First-principles data

amorphous SiO2 with 4.1 OH per nm², tricarbonyl(trimethylenemethane)ruthenium adsorbed on a full inhibitor layer of benzoic acid (bound by PhCOOH + OH* → C7H5O2* + H2O; 3.4 per nm²), 1.45 nm² cell; optB88-vdW//r2SCAN+rVV10 (remark: not checked against measurements; one patch of a glass that a learned potential made; the slab has a lower form); molecular adsorption energy, E(surface + molecule) − E(surface) − E(molecule) -0.79 eV
Al$_2$O$_3$ (amorphous, 7.2 surface F per nm²), reaction [C6H6N]H* + Hf(NMe2)4 → [C6H6N]Hf(NMe2)3* + HNMe2 (Hf(NMe2)4 = tetrakis(dimethylamido)hafnium) at a full inhibitor layer of aniline (bound by aniline → aniline*; 0.9 per nm²), supercell area 1.11 nm², p$_{gas}$ = 10 Pa; transition-state theory on rev-vdW-DF2//r2SCAN+rVV10 (remark: not checked against measurements; an unconfirmed saddle; one patch of a glass that a learned potential made; the slab has a lower form; with estimated vibrations); Arrhenius E$_a$ of the reaction from the adsorbed state at 250 °C 0.43 eV; log10 of the forward rate constant from the adsorbed state (s⁻¹) at 250 °C 9.0; log10 of the back-reaction rate constant in s⁻¹ at 250 °C 8.3; log10 of the reactive uptake coefficient at 250 °C -1.2
clean TiN (100) facet, reaction CH3O3S* + H2 → MeSO3H + H* at a full inhibitor layer of methanesulfonic acid (bound by MeSO3H → CH3SO3* + ½ H2; 5.6 per nm²), simulation cell cross-section 1.78 nm²; RPBE//r2SCAN+rVV10 (remark: r2SCAN+rVV10 missed its lab check on layers' densities and losses); E$_{TS}$ − E$_{IS}$, with the adsorbed state as initial state (IS) 2.79 eV; TS energy relative to separated reactants 2.80 eV; E(adsorbed products) − E(separated reactants) 2.24 eV; overall energy change of reaction from isolated reactants to isolated products 1.14 eV; desorption energy E$_{des}$ of the gas-phase product -1.09 eV
wurtzite CoO(0001) with 5.7 bridging OH per nm² (a model of cobalt's native oxide), reaction Ru(EtCp)2 → C14H17Ru* + H* (by C-H scission, and then H2O leaves to the gas; Ru(EtCp)2 = bis(ethylcyclopentadienyl)ruthenium) at a full inhibitor layer of (dimethylamino)trimethylsilane (bound by SiMe3(NMe2) + H* → SiC3H9* + C2H7N; 2.8 per nm²), 1.40 nm² cell; HSE06-D3(BJ)//r2SCAN+rVV10 (remark: not checked against measurements; from a constrained structure, not a true saddle; the highest top is that of the by-product's leaving; the true top may be higher); TS energy relative to separated reactants 2.46 eV; E$_{TS}$ − E$_{IS}$, with the adsorbed state as initial state (IS) 3.11 eV; energy of an earlier top, at which the bonds change (relative to the separated reactants) 1.92 eV
amorphous InGaZnO4 with 6.9 OH per nm², reaction O-H* + HfCp(NMe2)3 → O-Hf(C5H5)(NMe2)2* + HNMe2 (HfCp(NMe2)3 = (cyclopentadienyl)tris(dimethylamido)hafnium), 1.16 nm² cell; HSE06-D3(BJ)//r2SCAN+rVV10 (remark: r2SCAN+rVV10 missed its lab check on barriers; a lower path may exist; one patch of a glass that a learned potential made; the slab has a lower form); E$_{TS}$ − E$_{IS}$, with the adsorbed state as initial state (IS) 1.09 eV; TS energy relative to separated reactants -1.38 eV
clean Pt(111) surface, reaction Hf(NMe2)4 → C8H23HfN4* + H* (by C-H scission; Hf(NMe2)4 = tetrakis(dimethylamido)hafnium) at a full inhibitor layer of pyridine (bound by pyridine → C5H4N* + ½ H2; 4.2 per nm²), less one molecule per cell,, supercell area 1.67 nm², p$_{gas}$ = 10 Pa; transition-state theory on optB88-vdW//r2SCAN+rVV10 (remark: not checked against measurements; with estimated vibrations); Arrhenius E$_a$ of the reaction from the adsorbed state at 250 °C 0.98 eV; log10 of the forward rate constant from the adsorbed state (s⁻¹) at 250 °C -0.2; log10 of the back-reaction rate constant in s⁻¹ at 250 °C 5.2; log10 of the reactive uptake coefficient at 250 °C -10.0
amorphous WO3 with 4.1 OH per nm² (a model of tungsten's native oxide), carrying the product of O-H* + Ru(C6H6)(chd) → O-Ru(C6H6)(chd·H)*, reaction Ru(C6H6)(chd·H)* + H2 → RuH(C6H6)* + chd·H2, supercell area 1.46 nm², p$_{gas}$ = 10 Pa; transition-state theory on optB88-vdW//r2SCAN+rVV10 (remark: not checked against measurements; a lower path may exist; one patch of a glass that a learned potential made; with estimated vibrations); log10 of the forward rate constant from the adsorbed state (s⁻¹) at 250 °C 5.7
W(110), with half a layer of O in threefold hollows (2×1), reaction RuCp2 → Ru(C5H5)* + C5H5* (RuCp2 = bis(cyclopentadienyl)ruthenium), 1.13 nm² cell, gas at 10 Pa; transition-state theory on optB88-vdW//r2SCAN+rVV10 (remark: r2SCAN+rVV10 missed its lab check on sticking probabilities; a lower path may exist; the saddle may be that of another motion; with estimated vibrations); log10 of the forward rate constant from the adsorbed state (s⁻¹) at 250 °C -1.6
bare Ru(0001), reaction C4H10N* + H2 → BuNH2 + H* at a full inhibitor layer of butylamine (bound by BuNH2 → C4H10N* + ½ H2; 2.5 per nm²), 1.57 nm² cell; RPBE//r2SCAN+rVV10 (remark: r2SCAN+rVV10 missed its lab check on layers' densities and losses); E(adsorbed products) − E(separated reactants) -1.24 eV; overall energy change of reaction from isolated reactants to isolated products -1.33 eV; desorption energy E$_{des}$ of the gas-phase product -0.09 eV
dimerized (100) face of Si$_{0.5}$Ge$_{0.5}$ (2×1 reconstruction, every dimer atom singly H-terminated), reaction Si-H* + MoO2Cl2 → Si-Cl* + MoHO2Cl, simulation cell cross-section 1.22 nm²; optB88-vdW//r2SCAN+rVV10 (remark: not checked against measurements; one random arrangement of the alloy); E(adsorbed products) − E(separated reactants) -0.04 eV; overall energy change of reaction from isolated reactants to isolated products 0.47 eV; desorption energy E$_{des}$ of the gas-phase product 0.51 eV
amorphous HfO$_2$ with 6.7 OH/nm², trichloro(propyl)silane adsorbed, supercell area 1.19 nm², p$_{gas}$ = 10 Pa; transition-state theory on rev-vdW-DF2//r2SCAN+rVV10 (remark: not checked against measurements; includes a rearrangement of the surface; one patch of a glass that a learned potential made); log10(θ) at adsorption-desorption equilibrium for the intact molecule, 250 °C, reactions ignored -8.9
β-Si3N4(0001) with 6.0 OH and 6.0 NH per nm², carrying the product of O-H* + Mo(MeCp)(CO)2(NO) → O-Mo(CO)2(NO)* + MeCpH, reaction Mo(CO)2(NO)* + H2 → Mo(CO)(NO)(H2)* + CO, supercell area 1.50 nm², p$_{gas}$ = 10 Pa; transition-state theory on rev-vdW-DF2//r2SCAN+rVV10 (remark: not checked against measurements; a higher saddle may lie on the way; the precursor's own reaction is doubtful; the saddle may be that of another motion; the slab has a lower form); log10 of the site-normalized net reaction rate in s⁻¹ at 150 °C, with competing channels neglected -10.8; log10 of the site-normalized net reaction rate in s⁻¹ at 250 °C, with competing channels neglected -8.0; log10 of the site-normalized net reaction rate in s⁻¹ at 350 °C, with competing channels neglected -6.1; log10 of the site-normalized net reaction rate in s⁻¹ at 450 °C, with competing channels neglected -4.7
bare Cu(111), reaction Ru(tmm)(CO)3 → Ru(tmm)(CO)2* + CO* (Ru(tmm)(CO)3 = tricarbonyl(trimethylenemethane)ruthenium), 0.88 nm² cell, gas at 10 Pa; transition-state theory on optB88-vdW//r2SCAN+rVV10 (remark: r2SCAN+rVV10 missed its lab check on sticking probabilities; a lower, reacted state exists; an approximate top, which may be no true saddle; the product can fall back, so it assumes a further step that takes 1 s); log10 of the site-normalized net reaction rate in s⁻¹ at 150 °C, with competing channels neglected -0.8; log10 of the site-normalized net reaction rate in s⁻¹ at 250 °C, with competing channels neglected -2.6; log10 of the site-normalized net reaction rate in s⁻¹ at 350 °C, with competing channels neglected -4.3; log10 of the site-normalized net reaction rate in s⁻¹ at 450 °C, with competing channels neglected -5.5
amorphous MoO$_3$ with 4.1 OH/nm² (model of the native oxide on Mo), reaction O-H* + HfCl4 → O-HfCl3* + HCl at a full inhibitor layer of bis(dimethylamino)dimethylsilane (bound by SiMe2(NMe2)2 + H* → SiC4H12N* + C2H7N; 2.0 per nm²), less one molecule per cell,, simulation cell cross-section 1.46 nm²; rev-vdW-DF2//r2SCAN+rVV10 (remark: not checked against measurements; an unconfirmed saddle; one patch of a glass that a learned potential made); TS energy relative to separated reactants -0.56 eV; E$_{TS}$ − E$_{IS}$, with the adsorbed state as initial state (IS) 0.45 eV; ΔE$_{TS}$ = E$_{TS}$(with inhibitor) − E$_{TS}$(without inhibitor), best site on each surface -0.07 eV
Si(100)-(2×1) with two H per dimer, one on each dimer atom, reaction MoO2(acac)2 → MoC10H14O5* + O* (MoO2(acac)2 = bis(acetylacetonato)dioxomolybdenum), simulation cell cross-section 2.36 nm²; r2SCAN+rVV10; O-Si distance at the transition state (a bond that the reaction forms, shorter of two) 1.76 Å; O-Si distance at the transition state (a bond that the reaction forms, longer of two) 2.74 Å; Si-Si distance at the transition state, for a bond that the reaction breaks 2.65 Å; lower bound on the saddle-point imaginary frequency 155 1/cm; ZPE correction to the transition-state energy, relative to the separated reactants 0.00 eV
amorphous WO$_3$ (a proxy for native W oxide) versus amorphous SiO$_2$ at OH surface densities of 4.1 and 4.1 nm⁻² respectively, initial uptake of tetrakis(dimethylamido)molybdenum with no inhibitor, precursor pressure at the surface 10 Pa; transition-state theory on r2SCAN+rVV10 (no better than guessing on published processes) (remark: this method missed its lab check on sticking probabilities; first steps on ideal surfaces, not a film's selectivity; one patch of a glass that a learned potential made; the slab has a lower form; this approach missed its lab check on selectivity; uptake on SiO2 may be too high); log₁₀ of the uptake-rate ratio of oxidized W to SiO$_2$ at 150 °C 0.0; log₁₀ of the uptake-rate ratio of oxidized W to SiO$_2$ at 250 °C 0.0; log₁₀ of the uptake-rate ratio of oxidized W to SiO$_2$ at 350 °C 0.0
bare Ta(110), reaction Ru(EtCp)2 → C14H17Ru* + H* (by C-H scission; Ru(EtCp)2 = bis(ethylcyclopentadienyl)ruthenium), 1.23 nm² cell; r2SCAN+rVV10 (remark: not checked against measurements); E(adsorbed products) − E(separated reactants) -4.95 eV
amorphous-like RuO$_2$ layer on Ru(0001) with 3.8 surface OH per nm² (modelling Ru's native oxide), reaction MoF6 → MoF5* + F*, simulation cell cross-section 1.57 nm²; r2SCAN+rVV10 (remark: this method missed its lab check on barriers; a structure isn't fully relaxed; an approximate top, which may be no true saddle; an unconfirmed saddle; its electronic state is in doubt; one patch of a glass that a learned potential made; the saddle may be that of another motion); TS energy relative to separated reactants -1.05 eV
clean Co(0001) surface, H2O adsorbed on a full inhibitor layer of butylphosphonic acid (bound by BuPO3H2 → PC4H10O3* + ½ H2; 5.4 per nm²), supercell area 1.47 nm², p$_{gas}$ = 10 Pa; transition-state theory on optB88-vdW//r2SCAN+rVV10 (remark: r2SCAN+rVV10 missed its lab check on layers' densities and losses); log10(θ) at adsorption-desorption equilibrium for the intact molecule, 250 °C, reactions ignored -13.3
native copper oxide modeled as Cu$_2$O(100) with 5.6 bridging OH nm⁻², reaction O-[C6H11]* + Ru(EtCp)2 → O-Ru(EtCp)* + [C6H11]EtCp (Ru(EtCp)2 = bis(ethylcyclopentadienyl)ruthenium) at a full inhibitor layer of 3-hexyne (bound by hexyne + H* → C6H11*; 2.8 per nm²), supercell area 1.43 nm², p$_{gas}$ = 10 Pa; transition-state theory on rev-vdW-DF2//r2SCAN+rVV10 (remark: not checked against measurements; from a constrained structure, not a true saddle; with estimated vibrations); log10 of the forward rate constant from the adsorbed state (s⁻¹) at 250 °C -34.0
clean Rh(111) surface, MoF6 adsorbed, supercell area 0.99 nm², p$_{gas}$ = 10 Pa; transition-state theory on rev-vdW-DF2//r2SCAN+rVV10 (remark: this method missed its lab check on desorption; its electronic state is in doubt; r2SCAN+rVV10's magnetism here may be an artefact); log10(θ) at adsorption-desorption equilibrium for the intact molecule, 250 °C, reactions ignored -3.7
unpassivated (111)-oriented CoSi$_2$ with a terminal Si-Co-Si trilayer, reaction MoCl5 → MoCl4* + Cl* at a full inhibitor layer of (dimethylamino)trimethylsilane (bound by SiMe3(NMe2) → SiC5H14N* + H*; 2.7 per nm²), less one molecule per cell,, supercell area 1.10 nm², p$_{gas}$ = 10 Pa; transition-state theory on r2SCAN+rVV10 (remark: not checked against measurements; from a constrained structure, not a true saddle; with estimated vibrations); log10 of the back-reaction rate constant in s⁻¹ at 400 °C 11.6
amorphous TiO2 with 4.1 OH per nm², reaction [C5H7O2]* + TiCl4 → Cl* + [C5H7O2]TiCl3* at a full inhibitor layer of acetylacetone (enol) (bound by Hacac + OH* → C5H7O2* + H2O; 2.0 per nm²), less one molecule per cell,, 1.46 nm² cell; HSE06-D3(BJ)//r2SCAN+rVV10 (remark: not checked against measurements; one patch of a glass that a learned potential made); E(adsorbed products) − E(separated reactants) -0.72 eV
hydroxylated rutile SnO$_2$(110), with 4.7 terminal OH and 4.7 bridging OH per nm², MoF6 adsorbed, supercell area 1.29 nm², p$_{gas}$ = 10 Pa; transition-state theory on optB88-vdW//r2SCAN+rVV10 (remark: not checked against measurements; includes a surface proton's move; sensitive to the slab's thickness); log10(θ) at adsorption-desorption equilibrium for the intact molecule, 250 °C, reactions ignored -4.0